Computed values

formula & system & theory & remark & net impact-induced energy change after slab relaxation, counting departed species at rest and taking the unimpacted slab plus free projectile as zero [eV] \\
\hline
hydroxylated monoclinic HfO2(-111), with 2.3 terminal OH, 2.3 bridging OH and 2.3 H2O per nm² & one impact of a neutral 50 eV Ar atom, incident along the normal, aimed at a point 0.1 Å from the highest Hf atom, on a line that passes 1.78 Å from O 1.0 Å below the top and 0.10 Å from Hf 2.1 Å below the top, slab at 0 K & PBEsol on r2SCAN geometries & not checked against measurements; the pseudopotentials make the closest collision's repulsion too high; one trajectory, not a mean; too near zero to tell its sign & 0.08 \\